Simulation summary

At the HSE level, orthorhombic MnZr₂B₄ (space group Immm) (remark: doubtful) shows a formation energy of -0.49 eV atom⁻¹. At the vdW-DF2 level, MnPtO3 (space group R-3) (remark: doubtful: it includes the strain energy of another functional's geometry) shows a formation energy of -1.19 eV atom⁻¹. At the rev-vdW-DF2 level, rhombohedral ordered Mg₀.₂Cd₀.₈S (space group R3m) (remark: doubtful: it includes the strain energy of another functional's geometry) shows a formation energy of -0.87 eV atom⁻¹. According to HSE, Al5N2AsSb2 (space group R3m) (remark: doubtful: it relaxed to a cell whose proportions differ from the given one's by over 8%) has a formation energy of -0.21 eV atom⁻¹. According to HSE, orthorhombic Ag₂AuZr (space group Pmm2) (remark: doubtful: it includes the strain energy of another functional's geometry) has a formation energy of -0.15 eV atom⁻¹. At the SCAN+rVV10 level, trigonal In₃AgLa₂ (space group P3m1) shows a formation energy of -0.70 eV atom⁻¹. According to MS-B86bl, monoclinic LiSeO₃F (space group C2/m) (remark: doubtful: it includes the strain energy of another functional's geometry) has a formation energy of -1.15 eV atom⁻¹. According to GGA-PBEsol, cubic SnSrBa (space group F-43m) has a formation energy of -0.59 eV atom⁻¹. According to GGA-PBEsol, Mg5CdTe6 (space group P31m) has a formation energy of -0.75 eV atom⁻¹. According to MACE-MPA-0 (machine-learned potential), WPt (space group Pmma) has a formation energy of -0.22 eV atom⁻¹. At the r²SCAN level, Ta2WCN2 (space group Cm) shows a formation energy of -0.89 eV atom⁻¹. At the r²SCAN level, NbMoAs2 (space group Imm2) shows a formation energy of -0.53 eV atom⁻¹. At the GGA-PBEsol level, orthorhombic hafnium germanate (space group C222₁) shows a formation energy of -2.52 eV atom⁻¹. According to r2SCAN+rVV10, monoclinic ordered CaS₀.₈Se₀.₂ (space group C2/m) (remark: doubtful: it includes the strain energy of another functional's geometry) has a formation energy of -2.47 eV atom⁻¹. According to PBEsol+D3(BJ), InGa3Sb4 (space group Pm) (remark: doubtful: it includes the strain energy of another functional's geometry) has a formation energy of -0.03 eV atom⁻¹. According to PET-MAD-S 1.6 (machine-learned potential), tetragonal Cd₂GeSiBi₄ (space group I-4) has a formation energy of 0.14 eV atom⁻¹. According to HSE, tetragonal NiFe₃Hf₈ (space group P422) has a formation energy of 0.13 eV atom⁻¹. At the r²SCAN level, HfMoCN (space group P-6) shows a formation energy of -0.61 eV atom⁻¹. At the optPBE-vdW level, rhombohedral ordered ZnS₀.₂₅Te₀.₇₅ (space group R3m) shows a formation energy of -0.53 eV atom⁻¹. At the GGA-PBEsol level, In3AlAs2Sb2 (space group Pmm2) shows a formation energy of -0.14 eV atom⁻¹. At the r²SCAN level, monoclinic Sn₂Cu₂Sr (space group C2/m) shows a formation energy of -0.38 eV atom⁻¹. According to HSE, tetragonal BNbO₄ (space group I-4) has a formation energy of -2.59 eV atom⁻¹. According to r²SCAN, rhombohedral TiAl₂MgO₆ (space group R3) has a formation energy of -3.23 eV atom⁻¹. At the HSE level, Tl3In2I5 (space group C2/m) shows a formation energy of -0.71 eV atom⁻¹. At the PET-OMat-S (machine-learned potential) level, tetragonal AlIn₅P₆ (space group P-4m2) shows a formation energy of -0.29 eV atom⁻¹. According to BEEF-vdW, monoclinic GaIn₂Co₆Sc₃ (space group C2/m) has a formation energy of -0.25 eV atom⁻¹. At the r2SCAN+D3(BJ) level, rhombohedral Sc₂SSe₂ (space group R-3m) shows a formation energy of -2.03 eV atom⁻¹. According to GGA-PBEsol, rhombohedral Mg₃Pb₄Se₂Te₅ (space group R3m) has a formation energy of -0.48 eV atom⁻¹. At the GGA-PBEsol level, tetragonal Au₂LiSbS₄ (space group I-4) shows a formation energy of -0.23 eV atom⁻¹. According to GGA-PBEsol, monoclinic Pb₂SnCa₃Se₆ (space group C2/m) has a formation energy of -1.27 eV atom⁻¹. At the r²SCAN level, Sc2Co4BCSi2 (space group Amm2) shows a formation energy of -0.53 eV atom⁻¹. According to MACE-MPA-0 (machine-learned potential), Mg2CdIr9 (space group Imm2) has a formation energy of -0.08 eV atom⁻¹.